Simulation summary

[rev-vdW-DF2] unmodified molybdenum (110), ordered monolayer of the alcohol C12H26O (R-OH → RO* + ½ H2, R = dodecyl), 3.58 molecules per nm², 1 per cell (remark: this kind of calculation missed its lab check; such tilts were far too large): off-normal tilt of the molecular chains = 51 deg
[rev-vdW-DF2] adsorbate-free monoclinic HfO2(001) surface, ordered monolayer of the amine C12H27N (R-NH2 → RNH2*, R = dodecyl), 3.79 molecules per nm², 1 per cell (remark: this kind of calculation missed its lab check; such tilts were far too large): off-normal tilt of the molecular chains = 49 deg
[rev-vdW-DF2] clean (0001) facet of α-phase Al2O3, ordered monolayer of the thiol C11H22S (R-SH → RS* + H*, R = undec-10-enyl, H* on a surface anion), 5.11 molecules per nm², 1 per cell (remark: this kind of calculation missed its lab check; such tilts were far too large): off-normal tilt of the molecular chains = 26 deg
[rev-vdW-DF2] adsorbate-free monoclinic WO3(001) surface, ordered monolayer of the amine C8H19N (R-NH2 → RNH2*, R = octyl), 1.84 molecules per nm², 1 per cell (remark: this kind of calculation missed its lab check; such tilts were far too large): off-normal tilt of the molecular chains = 73 deg
[rev-vdW-DF2] unmodified tungsten (110), ordered monolayer of the amine C10H6F17N (R-NH2 → RNH2*, R = 1H,1H,2H,2H-perfluorodecyl), 2.83 molecules per nm², 1 per cell (remark: this kind of calculation missed its lab check; such tilts were far too large): off-normal tilt of the molecular chains = 48 deg
[rev-vdW-DF2] unmodified ruthenium (0001), ordered monolayer of the sulfonic acid C8H18O3S (R-SO3H → RSO3* + ½ H2, R = octyl), 3.97 molecules per nm², 1 per cell (remark: this kind of calculation missed its lab check; such tilts were far too large): off-normal tilt of the molecular chains = 45 deg
[rev-vdW-DF2] unmodified copper (111), ordered monolayer of the amine C10H6F17N (R-NH2 → RNH2*, R = 1H,1H,2H,2H-perfluorodecyl), 3.04 molecules per nm², 1 per cell (remark: this kind of calculation missed its lab check; such tilts were far too large): off-normal tilt of the molecular chains = 45 deg
[rev-vdW-DF2] bare Cu2O(111), ordered monolayer of the phosphonic acid C11H25O3P (R-PO(OH)2 → RPO3H* + H*, R = undecyl, H* on a surface anion), 3.23 molecules per nm², 1 per cell (remark: this kind of calculation missed its lab check; such tilts were far too large; a non-stoichiometric surface may be more stable; includes a rearrangement of the surface): off-normal tilt of the molecular chains = 52 deg